orthorhombic HfSnO4 (#65) (uniaxial strain ε = -1% along [010]) was studied in PBE (remark: without LO-TO splitting), where its highest zone-center phonon frequency equals 749 cm⁻¹.

monoclinic MgCd2HgSe4 (#8) was studied in PBEsol, where its volume equals 28 Å³ per atom.

hexagonal SiGe3 (#187) was studied in HSE06, where its calculated band gap equals 0.7 eV.

Cr3Si-type Nb3Pt (biaxial ε_∥ = -3%, (111) plane) was studied in r2SCAN, where its density of states within about 0.2 eV of the Fermi level equals 1.079 states/eV per atom, its energy relative to the unstrained cell equals 28.84 meV/atom and its mean in-plane stress, positive in tension equals -9.056 GPa.

Within WC, rhombohedral Nb2CN (#166) (uniaxial strain ε = +1.6% along [0001]) is found to have a density of states within about 0.2 eV of the Fermi level of 0.314 states/eV per atom and a mean Fermi velocity of 7.198 10⁵ m/s.

Within GW (G0W0 from PBE), CaPbZr2O6 (Amm2) is found to have a calculated smallest direct gap of 4.433 eV.

tetragonal Pb2ZrHfO6 (#99) was studied in RPBE, where its mean electron effective mass equals 0.34 electron masses.

Y2HfTiO7 (Cm) was studied in HSE06, where its calculated band gap equals 5.9 eV.